Q: What does hybrid DFT (HSE06) give for Sr on Hf's site next to Ti on Hf's site in monoclinic HfO2 (space group P21/c) (charge -1, spin 1/2, about C1 symmetry, nucleus: Ti with 6 O at 1.84 to 2.17 Å, part of the defect, 2.85 Å from the atom with the most spin) (remark: not checked against measurements; this charge is never the stable one)?
A: The quadrupole coupling eQVzz/h of ⁴⁷Ti is -22.4 MHz and the field-gradient asymmetry η is 0.29.